Computed values

Formula, Space group, Functional, Remark, Enthalpy of mixing ΔH_mix from the F4̄3m end members ZrCoBi and ZrCoSb [meV atom⁻¹]
Zr₄Co₄Bi₃Sb, P4̄3m, rSCAN, doubtful: it includes the strain energy of another functional's geometry, 2.420